Calculated properties

Q: What does r2SCAN+U give for Ni1 O6 Sb1 Sr2 (No. 87)?
A: The V<sub>zz</sub>(Sr) is -3.57 ×10²¹ V/m², the (V<sub>xx</sub> − V<sub>yy</sub>)/V<sub>zz</sub> at the Sr site is 0.00, the Sr quadrupolar coupling constant C<sub>Q</sub> (absolute value) is 26.3 MHz, the highest nuclear quadrupole resonance frequency of strontium is 4.39 MHz, the V<sub>zz</sub>(Ni) is -1.50 ×10²¹ V/m² and the (V<sub>xx</sub> − V<sub>yy</sub>)/V<sub>zz</sub> at the Ni site is 0.00.

Q: What does r²SCAN give for Ga1 Hf1 Ti2 (No. 123)?
A: The V<sub>zz</sub>(Hf) is -7.79 ×10²¹ V/m², the (V<sub>xx</sub> − V<sub>yy</sub>)/V<sub>zz</sub> at the Hf site is 0.00, the Hf quadrupolar coupling constant C<sub>Q</sub> (absolute value) is 635 MHz, the highest nuclear quadrupole resonance frequency of hafnium is 136 MHz, the V<sub>zz</sub>(Ti) is -3.81 ×10²¹ V/m² and the (V<sub>xx</sub> − V<sub>yy</sub>)/V<sub>zz</sub> at the Ti site is 0.27.

Task: estimate the r²SCAN result for chalcopyrite ZnSiAs<sub>2</sub>.
Answer: V<sub>zz</sub>(Zn) 1.14 ×10²¹ V/m², (V<sub>xx</sub> − V<sub>yy</sub>)/V<sub>zz</sub> at the Zn site 0.00, Zn quadrupolar coupling constant C<sub>Q</sub> (absolute value) 3.36 MHz, highest nuclear quadrupole resonance frequency of zinc 1.01 MHz, V<sub>zz</sub>(Si) 0.013 ×10²¹ V/m² and (V<sub>xx</sub> − V<sub>yy</sub>)/V<sub>zz</sub> at the Si site 0.00

Q: What does r²SCAN give for MgNb4S8 (P63/mmc)?
A: The V<sub>zz</sub>(Mg) is -0.76 ×10²¹ V/m², the (V<sub>xx</sub> − V<sub>yy</sub>)/V<sub>zz</sub> at the Mg site is 0.00, the Mg quadrupolar coupling constant C<sub>Q</sub> (absolute value) is 3.66 MHz and the highest nuclear quadrupole resonance frequency of magnesium is 1.10 MHz.

Q: What does r²SCAN give for N2 Ta1 Zr3 (No. 63)?
A: The V<sub>zz</sub>(Ta) is 20.4 ×10²¹ V/m², the (V<sub>xx</sub> − V<sub>yy</sub>)/V<sub>zz</sub> at the Ta site is 0.79, the Ta quadrupolar coupling constant C<sub>Q</sub> (absolute value) is 1562 MHz and the highest nuclear quadrupole resonance frequency of tantalum is 312 MHz.

Task: estimate the r²SCAN result for NiCuAs6 (C2/m).
Answer: V<sub>zz</sub>(Ni) -0.96 ×10²¹ V/m², (V<sub>xx</sub> − V<sub>yy</sub>)/V<sub>zz</sub> at the Ni site 0.56, Ni quadrupolar coupling constant C<sub>Q</sub> (absolute value) 3.78 MHz, highest nuclear quadrupole resonance frequency of nickel 1.99 MHz, V<sub>zz</sub>(Cu) 0.92 ×10²¹ V/m² and (V<sub>xx</sub> − V<sub>yy</sub>)/V<sub>zz</sub> at the Cu site 0.14

Q: What does r²SCAN give for Al2 Rh1 Zn1 (No. 119)?
A: The V<sub>zz</sub>(Rh) is -1.57 ×10²¹ V/m², the (V<sub>xx</sub> − V<sub>yy</sub>)/V<sub>zz</sub> at the Rh site is 0.00, the V<sub>zz</sub>(Zn) is -1.29 ×10²¹ V/m², the (V<sub>xx</sub> − V<sub>yy</sub>)/V<sub>zz</sub> at the Zn site is 0.00, the Zn quadrupolar coupling constant C<sub>Q</sub> (absolute value) is 3.79 MHz and the highest nuclear quadrupole resonance frequency of zinc is 1.14 MHz.

Task: estimate the r²SCAN result for CdHCl (P21/c).
Answer: V<sub>zz</sub>(Cd) -15.1 ×10²¹ V/m², (V<sub>xx</sub> − V<sub>yy</sub>)/V<sub>zz</sub> at the Cd site 0.51, V<sub>zz</sub>(H) 3.23 ×10²¹ V/m², (V<sub>xx</sub> − V<sub>yy</sub>)/V<sub>zz</sub> at the H site 0.01, H quadrupolar coupling constant C<sub>Q</sub> (absolute value) 0.223 MHz and highest nuclear quadrupole resonance frequency of hydrogen 0.168 MHz

Task: estimate the r²SCAN result for Al5 Fe1 Ru6 (No. 71).
Answer: V<sub>zz</sub>(Fe) 0.26 ×10²¹ V/m² and (V<sub>xx</sub> − V<sub>yy</sub>)/V<sub>zz</sub> at the Fe site 0.59

Q: What does r²SCAN give for Co1 Ga1 Rh2 (No. 123)?
A: The V<sub>zz</sub>(Ga) is 2.10 ×10²¹ V/m², the (V<sub>xx</sub> − V<sub>yy</sub>)/V<sub>zz</sub> at the Ga site is 0.00, the Ga quadrupolar coupling constant C<sub>Q</sub> (absolute value) is 8.69 MHz and the highest nuclear quadrupole resonance frequency of gallium is 4.35 MHz.

Task: estimate the r2SCAN+rVV10 result for Ba6Te3SI2 (C2/m).
Answer: V<sub>zz</sub>(S) -0.71 ×10²¹ V/m², (V<sub>xx</sub> − V<sub>yy</sub>)/V<sub>zz</sub> at the S site 0.42, S quadrupolar coupling constant C<sub>Q</sub> (absolute value) 1.19 MHz, highest nuclear quadrupole resonance frequency of sulfur 0.611 MHz, V<sub>zz</sub>(I) -4.66 ×10²¹ V/m² and (V<sub>xx</sub> − V<sub>yy</sub>)/V<sub>zz</sub> at the I site 0.00

Q: What does r²SCAN give for Y4PdSi3 (Pmm2)?
A: The V<sub>zz</sub>(Pd) is 11.5 ×10²¹ V/m², the (V<sub>xx</sub> − V<sub>yy</sub>)/V<sub>zz</sub> at the Pd site is 0.66, the Pd quadrupolar coupling constant C<sub>Q</sub> (absolute value) is 183 MHz and the highest nuclear quadrupole resonance frequency of palladium is 51.2 MHz.

Task: estimate the r2SCAN+U+rVV10 result for vacancy-ordered double perovskite Cs<sub>2</sub>WCl<sub>6</sub>.
Answer: V<sub>zz</sub>(Cl) 11.8 ×10²¹ V/m², (V<sub>xx</sub> − V<sub>yy</sub>)/V<sub>zz</sub> at the Cl site 0.31, Cl quadrupolar coupling constant C<sub>Q</sub> (absolute value) 23.3 MHz and highest nuclear quadrupole resonance frequency of chlorine 11.8 MHz

Q: What does r2SCAN+U give for Co1 Fr1 O8 S2 (No. 2)?
A: The V<sub>zz</sub>(Fr) is 6.11 ×10²¹ V/m², the (V<sub>xx</sub> − V<sub>yy</sub>)/V<sub>zz</sub> at the Fr site is 0.35, the V<sub>zz</sub>(Co) is 17.5 ×10²¹ V/m², the (V<sub>xx</sub> − V<sub>yy</sub>)/V<sub>zz</sub> at the Co site is 0.15, the Co quadrupolar coupling constant C<sub>Q</sub> (absolute value) is 178 MHz and the highest nuclear quadrupole resonance frequency of cobalt is 38.0 MHz.

Q: What does r²SCAN give for Ir9 Mn2 Rh1 (No. 123)?
A: The V<sub>zz</sub>(Mn) is -0.91 ×10²¹ V/m², the (V<sub>xx</sub> − V<sub>yy</sub>)/V<sub>zz</sub> at the Mn site is 0.00, the Mn quadrupolar coupling constant C<sub>Q</sub> (absolute value) is 7.27 MHz, the highest nuclear quadrupole resonance frequency of manganese is 2.18 MHz, the V<sub>zz</sub>(Rh) is 0.81 ×10²¹ V/m² and the (V<sub>xx</sub> − V<sub>yy</sub>)/V<sub>zz</sub> at the Rh site is 0.00.

Q: What does r2SCAN+rVV10 give for Ge1 Se3 Tl2 (No. 2)?
A: The V<sub>zz</sub>(Ge) is -5.72 ×10²¹ V/m², the (V<sub>xx</sub> − V<sub>yy</sub>)/V<sub>zz</sub> at the Ge site is 0.89, the Ge quadrupolar coupling constant C<sub>Q</sub> (absolute value) is 27.1 MHz and the highest nuclear quadrupole resonance frequency of germanium is 4.22 MHz.